First-principles data

rev-vdW-DF2 run on RuH(PF3)4* → RuH(PF3)3* + PF3* on Al/Ru-terminated RuAl(110) (remark: a lower path, on which other bonds change too, may exist) finished: dTS(Ru-P), breaking bond = 3.58 Å, magnitude of the imaginary frequency at the transition state in the rigid-slab approximation = 61 cm^-1, transition-state net Bader charge of the adsorbate = -1.29 e, E_ZPE(TS) − E_ZPE(IS) = -0.05 eV